When the (100) surface of BaAg2InSn (Imm2) (9.4 Å film) is calculated with DFT-r2SCAN, the average nearest-neighbour interatomic distance is 2.894 Å, the slab thickness d between the centres of the outermost atoms is 6.973 Å and the min. internuclear distance is 2.661 Å.